Computed values

MgNb2O4 (Pbcm) / HSE06 hybrid DFT / high-frequency dielectric constant ε_∞ 7.87 / refractive index n 2.81 / double refraction 1.328 / reflectivity below the band gap 0.225 / electronic part of the polarisability (α_el) 13.2 Å³ per formula unit